DFT results

compound  system  method  energy relative to the unstrained cell [meV/atom]  mean in-plane stress, positive in tension [GPa]
monoclinic lithium zirconium oxide  under biaxial strain of -0.5% in the (001) plane  MACE-MPA-0 (machine-learned potential)  0.363  -1.118